elpasolite cesium sodium bismuth chloride was studied in r²SCAN+rVV10, where its formation energy from the elements equals -1.94 eV per atom.

Within MS2, Mn5Si3-type Zr₅Si₃ (P6₃/mcm) is found to have a formation energy from the elements of -0.82 eV per atom. In the lab, it shows a formation enthalpy of -138 kcal/mol (298 K).